* sigma 9 asymmetric [1-10] tilt boundary between the (11 11 -1) and (-1-11) faces of two fcc Cu grains: r²SCAN shortest Cu-Cu contact 2.32 angstrom